CrFe4Rh (space group F-43m) by SevenNet-0 (machine-learned potential) -> bulk modulus K 155 GPa
MgAu5Ag2 (space group I4/mmm) by EAM (force field) -> bulk modulus K 134 GPa